Simulation summary

When the SnSi₃ (112̄0) surface (space group P3m1) (4.0 Å slab, dangling bonds saturated with H) is calculated with HSEsol, the calculated band gap is 3.4 eV.